DFT results

Calculations on HfCl4 adsorbed on a full inhibitor layer of imidazole (bound by imidazole + OH* → C3H3N2* + H2O; 3.3 per nm²) on amorphous HfO$_2$ surface bearing 6.7 OH groups per nm² (cell footprint 1.19 nm²) with HSE06-D3(BJ)//r2SCAN+rVV10 (remark: not checked against measurements; one patch of a glass that a learned potential made) yield an energy of molecular adsorption, with negative values meaning bound of -2.38 eV.

With optB88-vdW//r2SCAN+rVV10, we obtain for MoOCl4 adsorbed on a full inhibitor layer of 3-hexyne (bound by hexyne → C6H9* + ½ H2; 2.8 per nm²), less one molecule per cell, on pristine TiN(100) (cell footprint 1.78 nm²) (remark: not checked against measurements; its electronic state is in doubt) an energy of molecular adsorption, with negative values meaning bound of -4.69 eV.

With optB88-vdW//r2SCAN+rVV10, we obtain for tricarbonyl(cycloheptatriene)molybdenum adsorbed on a full inhibitor layer of aniline (bound by aniline → C6H6N* + ½ H2; 2.7 per nm²), less one molecule per cell, on W (110), bare (cell footprint 1.48 nm²) (remark: not checked against measurements) an energy of molecular adsorption, with negative values meaning bound of -1.14 eV.